Computed values

Compound; Symmetry; Case; Theory; Remark; Result
Y2TaNbO8; P1; N substituting for O (site 3 of 8), 1 in 24; DFT (r2SCAN); -; "net μ_spin per cell 1 μB; highest spin magnetic moment among all atomic sites 0.650 μB"
chalcopyrite CuGaS₂; -; Sb_S, substitution level 1/16; DFT (r2SCAN); doubtful; "net μ_spin per cell 0.111 μB; highest spin magnetic moment among all atomic sites 0.025 μB"
wolframite-type ScNbO₄; -; sodium on the scandium site, on 1 of 4 sublattice sites; DFT-PBEsol; -; "net μ_spin per cell 2 μB; highest spin magnetic moment among all atomic sites 0.381 μB"
CsLiCd3O4; Cm; neutral Cd vacancy (site 1 of 3), 27-atom cell; AM05; -; "net μ_spin per cell 2 μB; highest spin magnetic moment among all atomic sites 0.523 μB"
RbYTl₂Cl₆; R3; Cuᵢ⁰, 30-atom supercell; hybrid DFT (HSE06); doubtful; "net μ_spin per cell 0.000 μB; highest spin magnetic moment among all atomic sites 0.000 μB"
HfS₃; P2₁/m; Al_Hf, substitution level 1/8; r2SCAN+rVV10; -; "net μ_spin per cell 1 μB; highest spin magnetic moment among all atomic sites 0.145 μB"
kutnahorite (CaMnC₂O₆); -; Bi_Mn, substitution level 1/4; DFT-PBEsol; doubtful: two programs disagree under PBEsol; net μ_spin per cell 14 μB
Ba₃CaFe₂O₉; P-3m1; Ca_Fe⁰, 30-atom supercell; DFT (r2SCAN); doubtful: the moment doesn't fit the electron count, so bands are partly filled on this k-mesh; "net μ_spin per cell 2.248 μB; highest spin magnetic moment among all atomic sites 2.372 μB"